Calculated properties

## ZnMg2CdTe4 (Cm), In atom occupying a Mg lattice site (InMg) (site 2 of 2), 25% In-doped
PBEsol+D3 results
calculated largest Eg near the Fermi energy: 0.542 eV
calculated ε(lowest unoccupied) − ε(highest occupied): 0.000 eV